- strontium and zirconium co-doped AlN, rocksalt phase, at 8.33% and 8.33% of the cation sites, respectively, zero external stress, random alloy modelled by one Al40Sr4Zr4N48 SQS: r2SCAN+rVV10 Q_Bader(Al), mean 2.52 e, Q_Bader(Zr), mean 2.36 e, Q_Bader(Sr), mean 1.38 e, Q_Bader(N), mean -2.41 e
- B3-type AlN with cation-site occupancies of 12.5% Zn and 12.5% Sn, zero external stress, random alloy modelled by one Al36Zn6Sn6N48 SQS: r2SCAN+rVV10 Q_Bader(Al), mean 2.49 e, Q_Bader(Sn), mean 2.00 e, Q_Bader(Zn), mean 1.08 e, Q_Bader(N), mean -2.25 e
- zincblende Al0.67Sc0.33N with 4.17% of the anion sites occupied by P, zero external stress, random alloy modelled by one Al32Sc16P2N46 SQS: r2SCAN+rVV10 Q_Bader(Al), mean 2.47 e, Q_Bader(Sc), mean 1.88 e, Q_Bader(N), mean -2.27 e, Q_Bader(P), mean -2.33 e
- B3-type AlN with cation-site occupancies of 16.7% Be and 16.7% Sn, zero external stress, random alloy modelled by one Al32Be8Sn8N48 SQS: r2SCAN+rVV10 Q_Bader(Al), mean 2.49 e, Q_Bader(Sn), mean 1.99 e, Q_Bader(Be), mean 1.73 e, Q_Bader(N), mean -2.28 e
- Zn-Ti co-doped h-BN-like AlN (8.33% Zn, 8.33% Ti of cation sites), constrained to be planar, in-plane cell vectors of the wurtzite phase's (0001) plane scaled by +3% biaxial strain, one special quasi-random Al40Zn4Ti4N48 cell: r2SCAN+rVV10 Q_Bader(Al), mean 2.53 e, Q_Bader(Zn), mean 1.15 e, Q_Bader(Ti), mean 2.06 e, Q_Bader(N), mean -2.37 e
- rocksalt Al0.75Sc0.25N co-doped with 4.17% Ca on the cation sublattice and 4.17% O on the anion sublattice, zero external stress, random alloy modelled by one Al34Sc12Ca2N46O2 SQS: r2SCAN+rVV10 Q_Bader(Al), mean 2.52 e, Q_Bader(Sc), mean 1.90 e, Q_Bader(Ca), mean 1.39 e, Q_Bader(O), mean -1.59 e, Q_Bader(N), mean -2.35 e
- In-Lu co-doped h-BN-like AlN (4.17% In, 4.17% Lu of cation sites), constrained to be planar, zero external stress, random alloy modelled by one Al44In2Lu2N48 SQS: r2SCAN+rVV10 Q_Bader(Al), mean 2.52 e, Q_Bader(In), mean 1.65 e, Q_Bader(Lu), mean 1.93 e, Q_Bader(N), mean -2.46 e
- calcium and silicon co-doped Al0.67Sc0.33N, rocksalt phase, at 8.33% and 8.33% of the cation sites, respectively, zero external stress, random alloy modelled by one Al24Sc16Si4Ca4N48 SQS: r2SCAN+rVV10 Q_Bader(Al), mean 2.51 e, Q_Bader(Sc), mean 1.89 e, Q_Bader(Ca), mean 1.38 e, Q_Bader(Si), mean 3.03 e, Q_Bader(N), mean -2.25 e
- zincblende Al0.67Sc0.33N with 4.17% of the cations replaced by Si and 4.17% of the anions by C, zero external stress, random alloy modelled by one Al30Sc16Si2C2N46 SQS: r2SCAN+rVV10 Q_Bader(Al), mean 2.48 e, Q_Bader(Sc), mean 1.87 e, Q_Bader(Si), mean 3.04 e, Q_Bader(N), mean -2.27 e, Q_Bader(C), mean -2.98 e
- polar orthorhombic (Pca21) ZrO2 with Al on 12.5% of the cation sites and compensating vacancies on 3.12% of the O sites, (001) film, -2% biaxial strain, one Zr28Al4O62 SQS: r2SCAN+rVV10 (remark: the polar phase is strongly distorted) Q_Bader(Al), mean 2.59 e, Q_Bader(Zr), mean 2.68 e, Q_Bader(O), mean -1.38 e
- magnesium and zirconium co-doped Al0.75Sc0.25N, rocksalt phase, at 8.33% and 8.33% of the cation sites, respectively, zero external stress, random alloy modelled by one Al28Sc12Zr4Mg4N48 SQS: r2SCAN+rVV10 Q_Bader(Al), mean 2.52 e, Q_Bader(Sc), mean 1.89 e, Q_Bader(Mg), mean 1.71 e, Q_Bader(Zr), mean 2.35 e, Q_Bader(N), mean -2.28 e
- Al/W-codoped HfO2 in the antipolar Pbca phase, 12.5 cation% Al and 6.25 cation% W, zero external stress, random alloy modelled by one Hf26Al4W2O64 SQS: r2SCAN+rVV10 Q_Bader(Al), mean 2.60 e, Q_Bader(Hf), mean 2.73 e, Q_Bader(W), mean 3.13 e, Q_Bader(O), mean -1.37 e
- AlN constrained to the flat-layered hexagonal structure and containing 12.5% Mg on a cation basis plus compensating V_N on 4.17% of the N sublattice, zero external stress, random alloy modelled by one Al42Mg6N46 SQS: r2SCAN+rVV10 Q_Bader(Al), mean 2.52 e, Q_Bader(Mg), mean 1.68 e, Q_Bader(N), mean -2.52 e
- zincblende Al0.67Sc0.33N with 8.33% of the cations replaced by Zn and 8.33% of the anions by O, zero external stress, random alloy modelled by one Al28Sc16Zn4N44O4 SQS: r2SCAN+rVV10 Q_Bader(Al), mean 2.48 e, Q_Bader(Sc), mean 1.88 e, Q_Bader(Zn), mean 1.08 e, Q_Bader(N), mean -2.23 e, Q_Bader(O), mean -1.45 e
- Zn-Si co-doped h-BN-like AlN (16.7% Zn, 16.7% Si of cation sites), constrained to be planar, in-plane cell vectors of the wurtzite phase's (0001) plane scaled by +2% biaxial strain, one special quasi-random Al32Zn8Si8N48 cell: r2SCAN+rVV10 Q_Bader(Al), mean 2.52 e, Q_Bader(Zn), mean 1.15 e, Q_Bader(Si), mean 3.16 e, Q_Bader(N), mean -2.40 e
- rocksalt AlN co-doped with 4.17% Zn on the cation sublattice and 4.17% O on the anion sublattice, zero external stress, random alloy modelled by one Al46Zn2N46O2 SQS: r2SCAN+rVV10 Q_Bader(Al), mean 2.55 e, Q_Bader(Zn), mean 1.22 e, Q_Bader(N), mean -2.52 e, Q_Bader(O), mean -1.76 e